With DD-PBE0 on HSE06 geometries, we obtain for Ca at the Si position in 4H-carborundum (P6_3mc) (polytype: 4H, site: Si (k), charge: -1, electron spin: 1/2, symmetry: ~Cs) a N↑ − N↓ summed over all C atoms of 0.90 electrons, a N↑ − N↓ summed over all Ca atoms of 0.07 electrons and a N↑ − N↓ summed over all Si atoms of 0.04 electrons.